Simulation summary

| crystal | symmetry | functional | density of states within about 0.2 eV of the Fermi level [states/eV per atom] | mean Fermi velocity [10⁵ m/s] |
|---|---|---|---|---|
| β-LiAl | Fd-3m | LDA | 0.182 | 5.368 |